Computed values

1. reduced-density amorphous InGaZnO4 (ρ = 5.24 g cm⁻³), O atom (bonded to 2 In and 1 Ga; 2.53 Å from the defect) at interstitial H (charge -1; as a hydroxyl; nearest metals Ga at 2.4 Å, Zn at 2.5 Å, Ga at 3.1 Å, Ga at 3.6 Å and Zn at 3.6 Å): r²SCAN (remark: not checked against measurements; a learned potential made the glass; it may ionize in a larger cell; metals trap two of the electrons, and in HSE06 such forms are almost never as stable as charge +1; includes a lasting rearrangement of the glass; without the cell's charged background, about 0.2 eV higher per unit of positive charge; with the core hole its sign may differ) initial-state chemical shift of the O 1s binding energy from its mean in the defect-free film -0.17 eV, initial-state oxygen 1s core-electron binding energy minus that of the same atom without the defect -0.53 eV